Compound  System  Method  Remark  Log10 of the equilibrium fractional coverage by the intact molecule, ignoring reactions (250 °C)
bare TiN(100)  SiH3(NSi2H6) adsorbed on a full inhibitor layer of butanethiol (bound by BuSH → C4H9S* + ½ H2; 5.6 per nm²), less one molecule per cell,, 1.78 nm² cell, gas at 10 Pa  transition-state theory on optB88-vdW//r2SCAN+rVV10  not checked against measurements; its electronic state is in doubt; the reference layer relaxed to a lower form; with estimated vibrations  -7.4
amorphous HfO2 with 6.7 OH/nm²  HfCl4 adsorbed on a full inhibitor layer of pinacolborane (bound by HBpin + H* → BC6H12O2* + H2; 3.3 per nm²), 10 Pa gas pressure, 1.19 nm² cell  transition-state theory on ωB97M-V//r2SCAN+rVV10  not checked against measurements; one patch of a glass that a learned potential made; with estimated vibrations  -8.6